Crystal; Space group; Case; Method; Remark; Work function minus that of the bare surface [eV]
cubic Co (cobalt metal); Fm-3m; adsorbed Cl* on the (111) facet, unreconstructed vicinal (332), close-packed B-type steps (triangular microfacet), terrace width 11.3 Å, one Cl per 7.3 Å of step length, Cl in an fcc site at the step, bound to 2 step-edge and 1 terrace Co; GGA-PBEsol; converged only to about 0.04 eV; 0.00
cubic Al (aluminium); Fm-3m; adsorbed N* on the (111) facet, N* on the fcc site in the middle of the terrace (CN = 3 to terrace Al), one adsorbate per 8.5 Å step length, non-reconstructed (332) vicinal slab, 13.1 Å terraces, close-packed B-step with a triangular microfacet; GGA-PBEsol; converged only to about 0.04 eV; 0.10